{"formula": "InAl4BP6", "sg": "No. 8", "xc": "r²SCAN+rVV10", "calculated minimum direct band gap [eV]": 1.039}
{"formula": "Hf2NbSe3Te3", "sg": "No. 156", "case": "+1% (0001) biaxial strain", "xc": "r²SCAN+rVV10", "average volume per atom [Å³/atom]": 27.1}
{"formula": "In2GaAs3", "sg": "No. 139", "xc": "DFT-LDA", "electronic density of states near the Fermi level (within about 0.2 eV) [states/eV per atom]": 0.546}
{"formula": "CaEu2Al6Ge6", "sg": "No. 162", "case": "-3% (0001) biaxial strain", "xc": "GGA-PBEsol", "unit cell dimension a [Å]": 7.051, "c [Å]": 7.130, "density [g/cc]": 5.094, "average distance from each atom to its closest neighbor [Å]": 2.586, "minimum distance from Al to its nearest neighbors [Å]": 2.486, "longest Al–neighbour distance in the first coordination sphere [Å]": 2.623}
{"formula": "CaBaTi2O6", "sg": "P4mm", "xc": "GGA-PBEsol", "frequency of the lowest Γ-point optical mode (negative values denote imaginary frequencies) [1/cm]": -89.26, "⟨ε∞⟩": 6.138, "direction-averaged n(0)": 2.477, "extraordinary minus ordinary refractive index": -0.093}
{"formula": "Ta2ReS4Se2", "sg": "No. 156", "xc": "r²SCAN+D3(BJ)", "remark": "doubtful: a missing or small moment may come from starting with too little spin, or none", "spin polarization P close to the Fermi level [%]": 18.44}
{"formula": "Ba3NiO4", "sg": "No. 167", "case": "+0.5% (0001) biaxial strain", "xc": "GGA-PBEsol", "magnetic moment [Bohr magnetons per atom]": 0.25}
{"formula": "ordered Mg0.25Hg0.25Zn0.5Te0.25Se0.75", "sg": "No. 9", "xc": "PET-OMAD-S+D3(BJ) (machine-learned potential)", "average volume per atom [Å³/atom]": 25.3}
{"formula": "La2Mn2CSi2", "sg": "No. 12", "case": "cell parameters taken from La2Mn2CGe2", "xc": "GGA-PBEsol", "remark": "doubtful: the average over energy may be far from the value at the Fermi level itself, and can even change the other way", "electronic density of states near the Fermi level (within about 0.2 eV) [states/eV per atom]": 0.889}
{"formula": "CaAg6Ge2", "sg": "No. 123", "case": "+2% (001) biaxial strain", "xc": "r²SCAN", "εzz (z normal to the (001) plane) [%]": -2.278}
{"formula": "AuGaOS", "sg": "No. 14", "xc": "HSE", "threshold energy for strong absorption (10 per micrometer) [eV]": 4.046, "reflectance at 589 nm [%]": 16.73, "refractive index n (λ = 589 nm)": 2.384, "optical constant k at λ = 589 nm": 0.000, "refractive index n (λ = 193 nm)": 2.305, "optical constant k at λ = 193 nm": 1.660}
{"formula": "BaZnSi", "sg": "No. 194", "case": "+2.4% (10-10) biaxial strain", "xc": "PBEsol+D3+SOC", "electronic density of states near the Fermi level (within about 0.2 eV) [states/eV per atom]": 0.375}
{"formula": "Co3Ge", "sg": "No. 221", "xc": "GGA-PBEsol", "elastic Debye temperature θD [K]": 448.0}
{"formula": "Ga2PSb", "sg": "Pmc21", "xc": "PET-MAD-S 1.6 (machine-learned potential)", "average volume per atom [Å³/atom]": 24.2}
{"formula": "V5Al4", "sg": "I4/mmm", "case": "+0.5% biaxial strain in the (110) plane", "xc": "GGA-PBEsol", "average volume per atom [Å³/atom]": 14.1}
{"formula": "Sn4Si3Ge", "sg": "P3m1", "case": "+1.5% biaxial strain in the (0001) plane, other dimensions held", "xc": "mBJ", "calculated band gap [eV]": 0.42}